First-principles data

Task: estimate the r²SCAN result for TiTaO4 [No. 65].
Answer: formation enthalpy -3.12 eV per atom

Task: estimate the r²SCAN result for La2Pt2Sb [No. 65].
Answer: formation enthalpy -1.27 eV per atom

Task: estimate the r²SCAN result for Nb6PtAu [No. 200].
Answer: formation enthalpy -0.30 eV per atom

Q: What does HSE give for LiFe2OsO6 [No. 146]?
A: The formation enthalpy is -1.53 eV per atom.

Q: What does r2SCAN+U give for low-temperature NaTiSi2O6 pyroxene?
A: The formation enthalpy is -3.05 eV per atom.

Task: estimate the r²SCAN result for PaPtSi [No. 194].
Answer: formation enthalpy -1.03 eV per atom

Q: What does r²SCAN give for RbYbPt3 [No. 164]?
A: The formation enthalpy is -0.68 eV per atom.

Task: estimate the GGA-PBE result for Rb3GeTe3 [No. 12].
Answer: formation enthalpy -0.81 eV per atom

Q: What does r2SCAN+U give for KBaCo2O4 [I-4]?
A: The formation enthalpy is -1.74 eV per atom.

Q: What does r²SCAN give for NiPtTe [Pnma]?
A: The formation enthalpy is -0.09 eV per atom.

Task: estimate the r2SCAN+rVV10 result for Ba3Mg2Sb2Te2 [No. 166].
Answer: formation enthalpy -1.47 eV per atom

Task: estimate the HSE result for Rb2TlGaF6 [No. 216].
Answer: formation enthalpy -2.67 eV per atom

Q: What does r²SCAN give for Co2Ga2Ge [No. 116]?
A: The formation enthalpy is -0.05 eV per atom.

Q: What does r²SCAN give for TiOsP [No. 62]?
A: The formation enthalpy is -0.93 eV per atom.

Q: What does GGA-PBE give for La6WO12 [R-3]?
A: The formation enthalpy is -3.24 eV per atom.
When La6WO12 (phase not stated) is measured, the formation enthalpy is -6412 kJ/mol.

Task: estimate the GGA-PBE result for DyIr2BeSi [No. 129].
Answer: formation enthalpy -0.90 eV per atom

Task: estimate the r²SCAN result for YPd2In [No. 225].
Answer: formation enthalpy -0.87 eV per atom

Task: estimate the r2SCAN+U result for MgFeO2 [No. 15].
Answer: formation enthalpy -2.23 eV per atom

Task: estimate the GGA-PBE result for CsBiO2 [No. 15].
Answer: formation enthalpy -1.33 eV per atom

Task: estimate the r2SCAN+rVV10 result for Lu2MgSe4 [No. 119].
Answer: formation enthalpy -1.83 eV per atom

Task: estimate the GGA-PBE result for Hf2FeCoAs2 [No. 122].
Answer: formation enthalpy -0.62 eV per atom

Task: estimate the r²SCAN result for LiPt2Ga [No. 225].
Answer: formation enthalpy -0.76 eV per atom

Task: estimate the r2SCAN+rVV10 result for LiAgIn2Po4 [Pc].
Answer: formation enthalpy -0.33 eV per atom

Q: What does r2SCAN+rVV10 give for NaTaCl6 [P-31c]?
A: The formation enthalpy is -1.78 eV per atom.
Experiment gives NaTaCl6 (phase not stated) a formation enthalpy of -1288.6 kJ/mol (single crystal, 298 K).

Task: estimate the r²SCAN result for NbWMo [No. 42].
Answer: formation enthalpy -0.06 eV per atom

Task: estimate the r²SCAN result for Th3IrPt2Al3 [P-62m].
Answer: formation enthalpy -1.12 eV per atom

Task: estimate the r2SCAN+U+rVV10 result for LiNiPO4·3H2O [No. 143].
Answer: formation enthalpy -1.57 eV per atom

Task: estimate the r2SCAN+D4 result for Mo2Te3S [P-1].
Answer: formation enthalpy -0.46 eV per atom

Q: What does r2SCAN+rVV10 give for Ba2SrInO [P4/mmm]?
A: The formation enthalpy is -1.45 eV per atom.

Task: estimate the r2SCAN+rVV10 result for PbGeTeO6 [No. 149].
Answer: formation enthalpy -1.50 eV per atom

Q: What does r2SCAN+rVV10 give for MgMnS2 [P-6m2]?
A: The formation enthalpy is -1.38 eV per atom.

Task: estimate the r2SCAN+rVV10 result for Cs2SrMgBi2 [No. 11].
Answer: formation enthalpy -0.75 eV per atom